Computed values

crystal & space group & method & result \\
\hline
Fe₂P₂O₇ & No. 2 & r2SCAN+U & electron DOS effective mass 15 m_e; conduction-band effective DOS at room temperature 1.5e+21 cm⁻³; spacing of the two lowest conduction bands in the spin channel of the CBM 0.00 eV; effective hole mass for density of states calculations 25 m_e; effective DOS N_v (T = 300 K) 3.1e+21 cm⁻³; splitting between the top valence band and the next same-spin band 0.03 eV \\
AuBiO₃ & No. 57 & DFT (r2SCAN) & electron DOS effective mass 1.7 m_e; conduction-band effective DOS at room temperature 5.6e+19 cm⁻³; energy separation to the next conduction band 0.00 eV; hole mass 0.95 m_e; effective hole mass for density of states calculations 1.1 m_e; effective DOS N_v (T = 300 K) 2.9e+19 cm⁻³ \\
NbAm₂ScO₇ & No. 74 & DFT (r2SCAN) & electron DOS effective mass 7.9 m_e; conduction-band effective DOS at room temperature 5.6e+20 cm⁻³; spacing of the two lowest conduction bands in the spin channel of the CBM 0.00 eV; spin splitting between the conduction band edges 0.90 eV; hole mass 2.0 m_e; effective hole mass for density of states calculations 1.3 m_e \\
HfPtSr₂O₆ & No. 12 & DFT (r2SCAN) & electron DOS effective mass 1.5 m_e; conduction-band effective DOS at room temperature 4.6e+19 cm⁻³; energy separation to the next conduction band 0.07 eV; hole mass 2.6 m_e; effective hole mass for density of states calculations 5.4 m_e; effective DOS N_v (T = 300 K) 3.2e+20 cm⁻³ \\
CoAg₅F₈ & No. 82 & r2SCAN+U & electron DOS effective mass 16 m_e; conduction-band effective DOS at room temperature 1.5e+21 cm⁻³; spacing of the two lowest conduction bands in the spin channel of the CBM 0.69 eV; spin splitting between the conduction band edges 0.67 eV; hole mass 4.1 m_e; effective hole mass for density of states calculations 3.4 m_e \\
C₄H₄N₂NiO₁₀V₄ & No. 63 & r2SCAN+rVV10 & electron DOS effective mass 5.0 m_e; conduction-band effective DOS at room temperature 2.8e+20 cm⁻³; spacing of the two lowest conduction bands in the spin channel of the CBM 0.00 eV; spin splitting between the conduction band edges 0.18 eV; hole mass 4.5 m_e; effective hole mass for density of states calculations 7.0 m_e \\
Sc₃PtNa₃O₈ & No. 166 & DFT (r2SCAN) & electron DOS effective mass 2.0 m_e; conduction-band effective DOS at room temperature 7.1e+19 cm⁻³; energy separation to the next conduction band 0.86 eV; hole mass 2.6 m_e; effective hole mass for density of states calculations 6.5 m_e; effective DOS N_v (T = 300 K) 4.1e+20 cm⁻³ \\
Sc₂K₃SbTe₆ & No. 12 & r2SCAN+rVV10 & electron DOS effective mass 4.2 m_e; conduction-band effective DOS at room temperature 2.2e+20 cm⁻³; energy separation to the next conduction band 0.02 eV; hole mass 0.98 m_e; effective hole mass for density of states calculations 4.2 m_e; effective DOS N_v (T = 300 K) 2.2e+20 cm⁻³ \\
K₃VO₁₀S₂ & No. 4 & DFT (r2SCAN) & electron DOS effective mass 36 m_e; conduction-band effective DOS at room temperature 5.4e+21 cm⁻³; energy separation to the next conduction band 0.00 eV; effective hole mass for density of states calculations 28 m_e; effective DOS N_v (T = 300 K) 3.6e+21 cm⁻³; energy separation between the two highest valence bands 0.00 eV \\
AgKRbP & No. 11 & r2SCAN+rVV10 & electron DOS effective mass 0.48 m_e; conduction-band effective DOS at room temperature 8.3e+18 cm⁻³; energy separation to the next conduction band 0.40 eV; hole mass 4.5 m_e; effective hole mass for density of states calculations 7.4 m_e; effective DOS N_v (T = 300 K) 5.1e+20 cm⁻³ \\
ZrPbBa₂O₆ & No. 225 & DFT (r2SCAN) & electron DOS effective mass 0.79 m_e; conduction-band effective DOS at room temperature 1.8e+19 cm⁻³; energy separation to the next conduction band 2.71 eV; hole mass 2.0 m_e; effective hole mass for density of states calculations 7.2 m_e; effective DOS N_v (T = 300 K) 4.9e+20 cm⁻³ \\
HgRb₂Te₂ & No. 72 & r2SCAN+rVV10 & electron DOS effective mass 1.2 m_e; conduction-band effective DOS at room temperature 3.2e+19 cm⁻³; energy separation to the next conduction band 0.71 eV; hole mass 1.5 m_e; effective hole mass for density of states calculations 1.8 m_e; effective DOS N_v (T = 300 K) 5.9e+19 cm⁻³ \\
La2Tc2O9 & P-1 & DFT (r2SCAN) & electron DOS effective mass 5.7 m_e; conduction-band effective DOS at room temperature 3.4e+20 cm⁻³; spacing of the two lowest conduction bands in the spin channel of the CBM 0.03 eV; hole mass 6.7 m_e; effective hole mass for density of states calculations 10 m_e; effective DOS N_v (T = 300 K) 8.2e+20 cm⁻³ \\
Rb2PbPuS4 & P2/m & r2SCAN+rVV10 & electron DOS effective mass 6.5 m_e; conduction-band effective DOS at room temperature 4.1e+20 cm⁻³; spacing of the two lowest conduction bands in the spin channel of the CBM 0.07 eV; hole mass 0.99 m_e; effective hole mass for density of states calculations 1.2 m_e; effective DOS N_v (T = 300 K) 3.1e+19 cm⁻³ \\
C₃₈H₃₀CuN₄O₄ & No. 2 & r2SCAN+rVV10 & electron DOS effective mass 8.5 m_e; conduction-band effective DOS at room temperature 6.2e+20 cm⁻³; spacing of the two lowest conduction bands in the spin channel of the CBM 0.38 eV; spin splitting between the conduction band edges 0.37 eV; hole mass 24 m_e; effective hole mass for density of states calculations 9.1 m_e \\
Mo₅VCu₆AgO₂₄ & No. 1 & DFT (r2SCAN) & electron DOS effective mass 16 m_e; conduction-band effective DOS at room temperature 1.6e+21 cm⁻³; spacing of the two lowest conduction bands in the spin channel of the CBM 0.02 eV; spin splitting between the conduction band edges 0.01 eV; hole mass 39 m_e; effective hole mass for density of states calculations 12 m_e \\
Na6ZnCl8 & Fm-3m & DFT (r2SCAN) & electron DOS effective mass 0.52 m_e; conduction-band effective DOS at room temperature 9.4e+18 cm⁻³; energy separation to the next conduction band 1.51 eV; hole mass 5.0 m_e; effective hole mass for density of states calculations 14 m_e; effective DOS N_v (T = 300 K) 1.3e+21 cm⁻³ \\
LiCoSe₂O₈ & No. 12 & r2SCAN+U & electron DOS effective mass 9.5 m_e; conduction-band effective DOS at room temperature 7.4e+20 cm⁻³; spacing of the two lowest conduction bands in the spin channel of the CBM 0.31 eV; hole mass 3.7 m_e; effective hole mass for density of states calculations 8.1 m_e; effective DOS N_v (T = 300 K) 5.8e+20 cm⁻³ \\
LaRbTeSe & No. 160 & r2SCAN+rVV10 & electron DOS effective mass 1.6 m_e; conduction-band effective DOS at room temperature 5e+19 cm⁻³; energy separation to the next conduction band 0.94 eV; hole mass 0.98 m_e; effective hole mass for density of states calculations 1.8 m_e; effective DOS N_v (T = 300 K) 6.2e+19 cm⁻³ \\
C₁₈H₁₅Br₂NO₂ & No. 7 & r2SCAN+rVV10 & electron DOS effective mass 6.2 m_e; conduction-band effective DOS at room temperature 3.9e+20 cm⁻³; energy separation to the next conduction band 0.00 eV; hole mass 23 m_e; effective hole mass for density of states calculations 11 m_e; effective DOS N_v (T = 300 K) 8.8e+20 cm⁻³ \\
Na2MgZnF6 & P21/c & DFT (r2SCAN) & electron DOS effective mass 0.55 m_e; conduction-band effective DOS at room temperature 1e+19 cm⁻³; energy separation to the next conduction band 2.20 eV; hole mass 25 m_e; effective hole mass for density of states calculations 28 m_e; effective DOS N_v (T = 300 K) 3.7e+21 cm⁻³ \\
Rh₂Li₂GeO₆ & No. 12 & DFT (r2SCAN) & electron DOS effective mass 4.1 m_e; conduction-band effective DOS at room temperature 2.1e+20 cm⁻³; energy separation to the next conduction band 0.29 eV; hole mass 3.9 m_e; effective hole mass for density of states calculations 6.3 m_e; effective DOS N_v (T = 300 K) 4e+20 cm⁻³ \\
YCsP₂Se₇ & No. 5 & r2SCAN+rVV10 & electron DOS effective mass 0.73 m_e; conduction-band effective DOS at room temperature 1.6e+19 cm⁻³; energy separation to the next conduction band 0.64 eV; hole mass 1.9 m_e; effective hole mass for density of states calculations 1.7 m_e; effective DOS N_v (T = 300 K) 5.7e+19 cm⁻³ \\
Hf₂MgRb₂O₆ & No. 148 & DFT (r2SCAN) & electron DOS effective mass 0.56 m_e; conduction-band effective DOS at room temperature 1e+19 cm⁻³; energy separation to the next conduction band 1.25 eV; hole mass 3.5 m_e; effective hole mass for density of states calculations 15 m_e; effective DOS N_v (T = 300 K) 1.4e+21 cm⁻³ \\
SrGa₂O₇B₂ & No. 155 & DFT (r2SCAN) & electron DOS effective mass 0.55 m_e; conduction-band effective DOS at room temperature 1e+19 cm⁻³; energy separation to the next conduction band 2.44 eV; hole mass 25 m_e; effective hole mass for density of states calculations 26 m_e; effective DOS N_v (T = 300 K) 3.4e+21 cm⁻³ \\
C34H24N6O10Zn2 & P-1 & r2SCAN+rVV10 & electron DOS effective mass 7.1 m_e; conduction-band effective DOS at room temperature 4.8e+20 cm⁻³; energy separation to the next conduction band 0.28 eV; effective hole mass for density of states calculations 13 m_e; effective DOS N_v (T = 300 K) 1.2e+21 cm⁻³; energy separation between the two highest valence bands 0.07 eV \\
In3Ta3O6(BO3)2 & P-62m & DFT (r2SCAN) & electron DOS effective mass 0.70 m_e; conduction-band effective DOS at room temperature 1.5e+19 cm⁻³; energy separation to the next conduction band 0.37 eV; hole mass 1.1 m_e; effective hole mass for density of states calculations 1.6 m_e; effective DOS N_v (T = 300 K) 4.8e+19 cm⁻³ \\
Rb₂PbSe₂O₈ & No. 166 & DFT (r2SCAN) & electron DOS effective mass 0.80 m_e; conduction-band effective DOS at room temperature 1.8e+19 cm⁻³; energy separation to the next conduction band 0.69 eV; hole mass 3.1 m_e; effective hole mass for density of states calculations 8.5 m_e; effective DOS N_v (T = 300 K) 6.2e+20 cm⁻³ \\
RbPSe₃ & No. 152 & r2SCAN+rVV10 & electron DOS effective mass 0.50 m_e; conduction-band effective DOS at room temperature 9e+18 cm⁻³; energy separation to the next conduction band 0.25 eV; hole mass 1.9 m_e; effective hole mass for density of states calculations 5.4 m_e; effective DOS N_v (T = 300 K) 3.1e+20 cm⁻³ \\
La₂O₂CN₂ & No. 194 & DFT (r2SCAN) & electron DOS effective mass 3.9 m_e; conduction-band effective DOS at room temperature 2e+20 cm⁻³; energy separation to the next conduction band 0.00 eV; hole mass 2.3 m_e; effective hole mass for density of states calculations 14 m_e; effective DOS N_v (T = 300 K) 1.3e+21 cm⁻³ \\
CdRb₆Br₈ & No. 225 & r2SCAN+rVV10 & electron DOS effective mass 0.51 m_e; conduction-band effective DOS at room temperature 9.2e+18 cm⁻³; energy separation to the next conduction band 1.70 eV; hole mass 21 m_e; effective hole mass for density of states calculations 17 m_e; effective DOS N_v (T = 300 K) 1.7e+21 cm⁻³ \\
Ac₂CeCs₂S₆ & No. 12 & r2SCAN+rVV10 & electron DOS effective mass 33 m_e; conduction-band effective DOS at room temperature 4.7e+21 cm⁻³; energy separation to the next conduction band 0.14 eV; hole mass 2.3 m_e; effective hole mass for density of states calculations 3.6 m_e; effective DOS N_v (T = 300 K) 1.7e+20 cm⁻³ \\